1. Cu₃La₃Sb₄ [I4̄3d]: r2SCAN shifted to the HSE06 gap 589 nm absorption coefficient due to k-conserving transitions 59 per μm, ideal solar cell efficiency for a 0.5 μm thick absorber with direct absorption only 14.5 %
2. TlNaKSb [F4̄3m]: r2SCAN+rVV10 shifted to the HSE06 gap 589 nm absorption coefficient due to k-conserving transitions 57 per μm, ideal solar cell efficiency for a 0.5 μm thick absorber with direct absorption only 2.9 %
3. Cu₃Sm₃Sb₄ [I4̄3d]: r2SCAN shifted to the HSE06 gap 589 nm absorption coefficient due to k-conserving transitions 60 per μm, ideal solar cell efficiency for a 0.5 μm thick absorber with direct absorption only 13.0 %
4. AlRuCoCr [F4̄3m]: r2SCAN shifted to the HSE06 gap 589 nm absorption coefficient due to k-conserving transitions 78 per μm, ideal solar cell efficiency for a 0.5 μm thick absorber with direct absorption only 12.6 %
5. Tl2PdCl6 [Fm-3m]: r2SCAN+rVV10 shifted to the HSE06 gap 589 nm absorption coefficient due to k-conserving transitions 0.54 per μm, ideal solar cell efficiency for a 0.5 μm thick absorber with direct absorption only 14.9 %
6. MnRh2Se4 [Fd-3m]: r2SCAN shifted to the HSE06 gap 589 nm absorption coefficient due to k-conserving transitions 23 per μm, ideal solar cell efficiency for a 0.5 μm thick absorber with direct absorption only 29.5 %
7. Mo₄InS₈ [F4̄3m]: r2SCAN shifted to the HSE06 gap 589 nm absorption coefficient due to k-conserving transitions 5.3 per μm, ideal solar cell efficiency for a 0.5 μm thick absorber with direct absorption only 23.1 %
8. AlIrNiTi [F4̄3m]: r2SCAN shifted to the HSE06 gap 589 nm absorption coefficient due to k-conserving transitions 78 per μm, ideal solar cell efficiency for a 0.5 μm thick absorber with direct absorption only 28.5 %
9. TiCoSr₂O₆ [Fm3̄m]: r2SCAN+U shifted to the HSE06 gap 589 nm absorption coefficient due to k-conserving transitions 0.050 per μm, ideal solar cell efficiency for a 0.5 μm thick absorber with direct absorption only 13.0 %
10. Cs2SBr6 [Fm-3m]: r2SCAN+rVV10 shifted to the HSE06 gap 589 nm absorption coefficient due to k-conserving transitions 0.00 per μm, ideal solar cell efficiency for a 0.5 μm thick absorber with direct absorption only 11.4 %
11. SnNiRb₂Br₆ [Fm3̄m]: r2SCAN+U+rVV10 shifted to the HSE06 gap 589 nm absorption coefficient due to k-conserving transitions 0.00 per μm, ideal solar cell efficiency for a 0.5 μm thick absorber with direct absorption only 18.3 %
12. TaMnRuGe [F-43m]: r2SCAN shifted to the HSE06 gap 589 nm absorption coefficient due to k-conserving transitions 7.0 per μm, ideal solar cell efficiency for a 0.5 μm thick absorber with direct absorption only 6.9 %
13. FeSi-type ruthenium monosilicide [P2₁3]: r2SCAN shifted to the HSE06 gap 589 nm absorption coefficient due to k-conserving transitions 33 per μm, ideal solar cell efficiency for a 0.5 μm thick absorber with direct absorption only 22.4 %
14. half-Heusler lithium zinc antimonide: r2SCAN shifted to the HSE06 gap 589 nm absorption coefficient due to k-conserving transitions 7.9 per μm, ideal solar cell efficiency for a 0.5 μm thick absorber with direct absorption only 24.8 %
15. HgPaF6 [Fm-3m]: r2SCAN shifted to the HSE06 gap 589 nm absorption coefficient due to k-conserving transitions 0.00 per μm, ideal solar cell efficiency for a 0.5 μm thick absorber with direct absorption only 0.0 %
16. VAlSr₂O₆ [Fm3̄m]: r2SCAN shifted to the HSE06 gap 589 nm absorption coefficient due to k-conserving transitions 0.00 per μm, ideal solar cell efficiency for a 0.5 μm thick absorber with direct absorption only 7.4 %